As measured, CoPd (phase not stated) has an ordered moment of 1.97 μB (for Co, neutron diffraction). L10 CoPd was studied in OFR2, where its electronic density of states near the Fermi level (within about 0.2 eV) equals 0.943 states/eV per atom, its mean Fermi speed equals 3.756 10⁵ m/s, its near-EF spin polarization equals -69.26 % and its largest atomic spin magnetic moment equals 1.946 μ_B.
Within LAK, LaPdSi [P-6m2] (-1.2% uniaxial strain along [1-100]) is found to have an electronic density of states near the Fermi level (within about 0.2 eV) of 0.643 states/eV per atom, a mean Fermi speed of 4.435 10⁵ m/s, an E_strained − E_unstrained of 0.840 meV/atom and a σ_uniaxial (tensile > 0) of -0.973 GPa.
BaPd [R-3m] was studied in r2SCAN (remark: doubtful), where its electronic density of states near the Fermi level (within about 0.2 eV) equals 0.587 states/eV per atom, its mean Fermi speed equals 2.558 10⁵ m/s, its direction-averaged Drude plasma frequency equals 1.995 eV and its Drude plasma energy ħω_p along the c axis equals 2.173 eV.
AuInSn [F-43m, #216] was studied in PBEsol, where its electronic density of states near the Fermi level (within about 0.2 eV) equals 0.346 states/eV per atom, its mean Fermi speed equals 10.68 10⁵ m/s, its shear modulus (VRH average) equals 16.80 GPa, its modulus of elasticity (Hill average) equals 46.90 GPa, its elastic stiffness coefficient c11 equals 99.32 GPa and its elastic stiffness coefficient c12 equals 62.58 GPa.